Computed values

[GGA-PBE] ordered InAs0.5Sb0.5 (space group P3m1, no. 156), (0001) in-plane biaxial strain of +1% (remark: without LO-TO splitting): highest-frequency Γ mode without LO–TO splitting = 190 cm-1
[GGA-PBE] Al13 Co2 Sn1 (space group Amm2, no. 38): formation energy per atom = 0.0 eV per atom